Within RPBE ΔSCF on r2SCAN+rVV10 geometries, a surface Pt atom (bonded to 9 Pt, and to Cl of the adsorbate; 0.1 Å above the adsorbate-free surface's top heavy atom; one of 2 alike) beside intact adsorbed HfCl4 on uncovered (111) face of platinum (coverage = 0.94/nm2) (remark: its lab check passed, but had no case like this) is found to have a Pt 4f7/2 binding energy (referenced to the Fermi level, calibrated to one measured line) of 71.06 eV and a Pt 4f7/2 CLS relative to the substrate component of 0.00 eV.